When a B2 CoBe(1 1 0) slab (9.2 Å film) is calculated with PBEsol, the density of states within about 0.2 eV of the Fermi level is 1.080 states/eV per atom, the spin polarisation near the Fermi level is -52.70 % and the largest spin moment on one atom is 0.894 μB. We ran AM05 on Al2Ga4P3N3 (#21) and found that its volume is 15.2 Å³ per atom. We ran HSE06@PBE on In3AlHg2Se8 (#5) and found that its calculated band gap is 1.53 eV. When a neutral Al vacancy (site 3 of 5) in GaAl5P6 (P3m1) (36-atom cell) is calculated with PBEsol (remark: doubtful: the moment doesn't fit the electron count, so bands are partly filled on this k-mesh), the net spin moment of the cell is 0.847 μB and the largest spin moment on one atom is 0.206 μB.